Simulation summary

* InGaZnO4 in P2/m, Sn on In's site next to interstitial O, with its cations ordered, on the In site with 6 O neighbours at a mean 2.19 Å, net spin 1 μB at charge 0 and 0 μB at charge -1: HISS (remark: one charge is never the lowest (negative U); it has rearranged away from the named sites; the pair isn't bound at some charges; this method missed its lab check) charge-state transition level (-/0) referenced to the VBM 2.67 eV, charge-state transition level (-/0) under the CBM 1.37 eV
* cubic yttrium oxide in Ia-3, vacancy on the Y sublattice, 6-coordinate Y site, mean Y–O bond length 2.28 Å, spin-only moments 2 μB (charge +1) and 1 μB (charge 0): r2SCAN (remark: the host also self-traps holes; from an extrapolated curve; such barriers missed their lab check, and real ones can be far lower) classical barrier to hole trapping by the defect in charge state 0, from configuration-coordinate curves 0.03 eV, Marcus hole-capture barrier, q = 0 0.03 eV
* a-In-Zn-O (cation ratio In:Zn = 1:5), O atom (bonded to 4 Zn; 2.49 Å from the defect) at an O vacancy holding one H (charge -1; as H on metal; the missing O was bonded to 4 Zn; nearest metals Zn at 1.9 Å, Zn at 1.9 Å, Zn at 2.0 Å, Zn at 2.5 Å and In at 3.0 Å): HSE06 on r2SCAN geometries (remark: such values missed their lab check; a learned potential made the glass; it may ionize in a larger cell; metals trap two of the electrons, and in HSE06 such forms are almost never as stable as charge +1) ¹⁷O quadrupolar coupling constant C_Q 1.65 MHz
* vacuum-separated Hf0.5Zr0.5O2 (101) slab containing 6 cation planes and constructed from the tetragonal structure (space group P42/nmc), indexing cell: 3.6 × 3.6 × 5.2 Å, cation order: alternating Hf/Zr planes, H2O coverage: 2 per 45 Å² cell on each face: r2SCAN+rVV10 (remark: not checked against measurements; sensitive to the arrangement of H) absolute value of the vacuum-level discontinuity across the film 0.30 eV, IE shift vs. bare film (from bulk E_v, avg. of both faces) -0.46 eV